According to HSE06, BaAg3Ga (space group I4mm) has an atomic volume of 25 Å³ per atom. At the PET-OMat-S (machine-learned potential) level, monoclinic HgLi2SiS2Se2 (space group C2, #5) shows an atomic volume of 23 Å³ per atom.